cubic Rb<sub>2</sub>SeBr<sub>6</sub> (space group Fm-3m, no. 225), on the lattice of Rb2SeCl6 by DFT-r2SCAN -> Poisson's ratio (Hill) 0.313, speed of sound (longitudinal, polycrystalline) 3.540 km s⁻¹, shear sound speed (polycrystalline) 1.848 km s⁻¹, Θ<sub>D</sub> (elastic) 202.1 K
monoclinic Rh<sub>3</sub>Te<sub>4</sub> (space group C2/m, no. 12) by r2SCAN-L -> average DOS within approximately ±0.2 eV of the Fermi level 0.501 states/eV per atom
Pd2CuIn (space group Fm-3m) by BEEF-vdW -> heat of formation -0.38 eV atom⁻¹
WCrNi6 (space group Pmm2), -2% uniaxial strain along [010] by DFT-PBEsol -> volume 10.9 A^3/atom
WMo<sub>2</sub>S<sub>6</sub>, free-standing 2D crystal, +4.5% biaxial strain in its plane by DFT-HSE06 -> effective mass of electrons 0.27 mₑ
tetragonal MnGe<sub>2</sub> (space group I4/mmm, no. 139) by DFT-PBEsol -> magnetic moment 0.33 μB/atom
hexagonal LuIrAl (space group P-62m, no. 189), -2.4% biaxial strain in the (0001) plane by DFT-r2SCAN -> calculated energy band gap 0.00 eV
AgF2H (space group R-3m), -1% biaxial strain in the (0001) plane by DFT (LDA) -> effective mass of electrons 0.54 mₑ
Na3Sr3Sb2Bi (space group P-62m) by DFT-HSE06 -> calculated direct band gap 1.211 eV, harmonic average of the effective mass of holes over crystal directions 0.271 mₑ
orthorhombic HfSiC<sub>2</sub> (space group Pmc2<sub>1</sub>, no. 26) by MS1 (remark: doubtful: it includes the strain energy of another functional's geometry) -> heat of formation -0.14 eV atom⁻¹
MoZn6 (space group Fm-3m) by DFT (LDA) -> calculated energy band gap 0.00 eV
tetragonal ordered Mg<sub>0.5</sub>Cd<sub>0.5</sub>SnSb<sub>2</sub> (space group I-4, no. 82), on the lattice of MgZnSn2Sb4 by DFT-HSE06 -> calculated energy band gap 0.82 eV
rhombohedral MgPb<sub>3</sub>S<sub>3</sub>Se (space group R3m, no. 160), +1.5% biaxial strain in the (0001) plane by revPBE0 -> calculated direct band gap 1.731 eV, optical transition energy (median) 4.421 eV
Ba4Zr3S10 (space group I4/mmm) by DFT-HSE06 -> calculated direct band gap 1.573 eV
rhombohedral CsClF<sub>6</sub> (space group R-3, no. 148) by DFT-r2SCAN (remark: doubtful) -> harmonic average of the effective mass of holes over crystal directions 4.207 mₑ
Zn3In2Se6 (space group R3), +1.5% uniaxial strain along [11-20] by HSE12 -> calculated direct band gap 2.196 eV